## low-density amorphous InGaZnO<sub>4</sub> (5.24 g/cm³), O atom (bonded to 2 Ga and 2 Zn at 1.96 to 2.07 Å), pristine, quenched model 6
DFT (r2SCAN) results
remark: such values missed their lab check; a learned potential made the glass
¹⁷O quadrupole coupling C_Q (eQV_zz/h): 1.77 MHz
η (EFG): 0.72